rhombohedral GaRh3La2 (R-3m, #166), (10-11)-oriented surface
functional: DFT-r2SCAN
γ_surf: 1.23 J m⁻²

tetragonal In3Co (P42/mnm, #136), (100)-oriented surface, non-spin-polarized
functional: RPBE
γ_surf: 0.61 J m⁻²

monoclinic Hf6C5N (C2/m, #12), (131)-oriented surface
functional: DFT-r2SCAN
γ_surf: 1.80 J m⁻²

CaGe4O9 (P321), (02-21) surface
functional: DFT-r2SCAN
γ_surf: 1.02 J m⁻²

tetragonal ordered Mg0.2Zn0.8Se (I-4, #82), (132)-oriented surface
functional: DFT-r2SCAN
γ_surf: 0.45 J m⁻²

spinel Sc2MnS4, (100)-oriented surface
functional: DFT-r2SCAN
γ_surf: 0.66 J m⁻²

tetragonal In2HgSe4 (I-4, #82), (110)-oriented surface
functional: r²SCAN+rVV10
remark: may be polar
γ_surf: 0.59 J m⁻²

rhombohedral WScN3 (R3c, #161), (10-10)-oriented surface
functional: DFT-r2SCAN
γ_surf: 1.75 J m⁻²

orthorhombic Ni4Hf3As4 (Immm, #71), (011)-oriented surface, non-spin-polarized
functional: DFT-r2SCAN
γ_surf: 1.14 J m⁻²

tetragonal Pt3Rh (I4/mmm, #139), (112)-oriented surface
functional: DFT-r2SCAN
γ_surf: 1.78 J m⁻²

tetragonal Mn2YSi2 (I4/mmm, #139), (105)-oriented surface
functional: DFT-r2SCAN
γ_surf: 1.77 J m⁻²

orthorhombic Pd4La3Sb4 (Immm, #71), (107)-oriented surface
functional: DFT-r2SCAN
γ_surf: 0.76 J m⁻²

cubic ZnNb (Fd-3m, #227), (311)-oriented surface
functional: DFT-r2SCAN
γ_surf: 1.93 J m⁻²

triclinic AlIn6Bi17O36 (P1, #1), (01-1)-oriented surface
functional: DFT-r2SCAN
remark: perhaps lowered by a distortion
γ_surf: 0.49 J m⁻²

orthorhombic NiCaGe2 (Cmcm, #63), (111)-oriented surface, non-spin-polarized
functional: DFT-PBEsol
γ_surf: 1.10 J m⁻²

monoclinic SnZnSbP (Cc, #9), (021)-oriented surface
functional: DFT-r2SCAN
γ_surf: 0.56 J m⁻²

sinhalite (AlMgBO4), (110)-oriented surface
functional: DFT-r2SCAN
γ_surf: 1.56 J m⁻²

CaMgGe (P4/nmm), (001) surface
functional: DFT-r2SCAN
γ_surf: 0.57 J m⁻²

Cd2Sn2Sb3P (C2), (100) surface
functional: r²SCAN+rVV10
γ_surf: 0.58 J m⁻²

monoclinic Mo17MnN36 (Cm, #8), (201)-oriented surface
functional: DFT-r2SCAN
remark: may be polar
γ_surf: 2.22 J m⁻²

cubic TlRh2Lu (Fm-3m, #225), (111)-oriented surface
functional: DFT-r2SCAN
γ_surf: 1.65 J m⁻²

tetragonal TaZrN (P4/nmm, #129), (110)-oriented surface
functional: r²SCAN+rVV10
γ_surf: 2.33 J m⁻²

triclinic Mg16Sn8Ge8BiP31 (P1, #1), (1-10)-oriented surface
functional: DFT-r2SCAN
γ_surf: 0.77 J m⁻²

monoclinic AlScMgO4 (P2/m, #10), (001)-oriented surface
functional: r²SCAN+rVV10
γ_surf: 0.77 J m⁻²